Calculated properties

Compound & Symmetry & Theory & Result \\
\hline
La₃Y₂Mg₃ & Immm & r2SCAN & m(Y) 0.09 μ_B \\
NdFe₂Ge₂ & I4/mmm & r2SCAN & 4p-projected electron count per Ge site in the occupied bands 3.1; Ge 4p-band center vs. EF (occupied states) -3.10 eV \\
Sc₃RuCu₂ & P4/mmm & r2SCAN & Im ε_inter at ħω = 3 eV 8.1; Im ε_inter at ħω = 5 eV 9.2 \\
C₂H₆Zn & P2₁/c & r2SCAN+rVV10 & energy separation ΔE to the next valence band 0.00 eV \\
Y₃Cu₄Zn₄ & Immm & r2SCAN & 4d-projected electron count per Y site in the occupied bands 2.4; Y 4d-band center vs. EF (occupied states) -2.12 eV; 3d-projected electron count per Cu site in the occupied bands 9.7; Cu 3d-band center vs. EF (occupied states) -3.24 eV; 3d-projected electron count per Zn site in the occupied bands 10; Zn 3d-band center vs. EF (occupied states) -7.36 eV \\
C₁₀H₂₀CaN₂O₈S₂ & P1̄ & r2SCAN+rVV10 & mean Ca Bader volume 12.1 Å³; mean C Bader volume 7.9 Å³; mean O Bader volume 17.4 Å³; mean N Bader volume 14.1 Å³; mean H Bader volume 5.9 Å³; mean S Bader volume 5.0 Å³ \\
C₁₃H₁₄Cl₂SiZr & P1̄ & r2SCAN+rVV10 & formation energy per atom -0.2 eV/atom \\
ZnC₄N₆ & Pnma & r2SCAN+rVV10 & effective hole mass parallel to b 6.3 m_e; hole effective mass along the a axis 7.5 m_e \\
C₇H₄BClF₃KO & P2₁/c & r2SCAN+rVV10 & nearest-neighbour bond length d(H–C) 1.08 angstrom; nearest-neighbour bond length d(C–O) 1.23 angstrom; nearest-neighbour C–C distance 1.38 angstrom; nearest-neighbour bond length d(B–F) 1.41 angstrom; nearest-neighbour bond length d(C–Cl) 1.73 angstrom; nearest-neighbour bond length d(K–F) 2.58 angstrom \\
Y₈Ni₂Pd & C2/m & r2SCAN & avg. Bader charge (Y) 1.05 e; avg. Bader charge (Ni) -2.75 e; avg. Bader charge (Pd) -2.92 e \\
BiOAt & P4/nmm & r2SCAN shifted to the HSE06 gap+SOC & calculated offset of the absorption onset above the band gap 0.08 eV; direct absorption edge (α = 10 μm⁻¹) 1.68 eV; direct optical absorption coefficient α at λ = 589 nm 18 per μm; theoretical maximum power conversion efficiency of a 0.5 μm thick solar cell from direct absorption 23.4 % \\
SrAg₃In₉ & C2/m & r2SCAN & nearest-neighbour bond length d(Ag–In) 2.94 angstrom; nearest-neighbour Ag–Ag distance 2.95 angstrom; nearest-neighbour bond length d(Sr–In) 3.63 angstrom \\
MnTl2SnPo4 & I-42m & r2SCAN+rVV10 & 3d-projected electron count per Mn site in the occupied bands 5.3; occupied Mn 3d band centre relative to the VBM -3.34 eV; 6s-projected electron count per Tl site in the occupied bands 1.9; occupied Tl 6s band centre relative to the VBM -5.17 eV; 6p-projected electron count per Tl site in the occupied bands 1.2; occupied Tl 6p band centre relative to the VBM -3.84 eV \\
Rb2Cu2TiS4 & P42/mcm & r2SCAN & shear modulus G 22.1 GPa; elastic modulus 55.2 GPa; Poisson ratio 0.25; mass density 3.79 g/cc; bulk modulus 36.3 GPa; Ranganathan–Ostoja-Starzewski anisotropy index 0.33 \\
IrPd₂Ga₈ & C2/m & r2SCAN & ρλ product along the least favorable axis 20.9 ×10⁻¹⁶ Ω m² \\
La₂Ni₉Ge & Cmmm & r2SCAN & V/N 14 Å3/atom \\
Cu₂Zn₃Ga & C2/m & r2SCAN & Im ε_inter at ħω = 3 eV 18; Im ε_inter at ħω = 5 eV 4.9 \\
Sr₂IrSn₂ & C2/m & r2SCAN & avg. Bader charge (Sr) 1.35 e; avg. Bader charge (Ir) -1.57 e; avg. Bader charge (Sn) -0.56 e \\
CoMnCrO₄ & Imma & r2SCAN+U & K0 190 GPa \\
Y₆WTe₂ & P6̄2m & r2SCAN+rVV10 & plasma frequency ωp 2.04 eV; RMS Fermi velocity 2.34 ×10⁵ m/s; ρ0 × λ 30.0 ×10⁻¹⁶ Ω m²; minimum plasma frequency 1.90 eV; ωp,max 2.30 eV; resistivity scaling figure of merit ρλ for the best axis 24.0 ×10⁻¹⁶ Ω m² \\
Li₂UCl₆ & P3̄1c & r2SCAN+rVV10 shifted to the HSE06 gap & refractive index for 589 nm light polarised normal to the c axis 1.79; nc(589 nm) 1.74 \\
Sc₂Ni₃Zn & P6₃/mmc & r2SCAN & elastic tensor component C11 238 GPa; elastic tensor component C12 73.3 GPa; elastic tensor component C13 93.9 GPa; elastic tensor component C33 240 GPa; elastic tensor component C44 36.5 GPa \\
TaF₅ & C2/c & r2SCAN+rVV10 & 5d-projected electron count per Ta site in the occupied bands 2.0; occupied Ta 5d band centre relative to the VBM -3.11 eV; 2p-projected electron count per F site in the occupied bands 5.5; occupied F 2p band centre relative to the VBM -1.74 eV \\
CdSe & P63/m & r2SCAN+rVV10 & cadmium electric field gradient (Vzz) 5.54 ×10²¹ V/m²; asymmetry parameter of the electric field gradient at Cd 0.85; selenium electric field gradient (Vzz) -7.47 ×10²¹ V/m²; asymmetry parameter of the electric field gradient at Se 0.73 \\